Task: estimate the r2SCAN+rVV10 result for CuBi in Pmma.
Answer: crystallographic density D$_{x}$ 10.45 g/cc, E$_{compound}$ − E$_{competing}$ phases 78 meV atom⁻¹, cohesive energy 3.26 eV per atom and total density of states (TDOS) at E$_{F}$ 0.29 per eV per atom

Q: What does r²SCAN give for beta-trimagnesium diarsenide in P$\bar{3}$m1?
A: The crystallographic density D$_{x}$ is 3.49 g/cc, the E$_{compound}$ − E$_{competing}$ phases is 31 meV atom⁻¹ and the cohesive energy is 2.94 eV per atom.
Experimentally, Mg3As2 (Mn2O3 type, Ia-3) has a density of 3.138 g/cm³ (X-ray).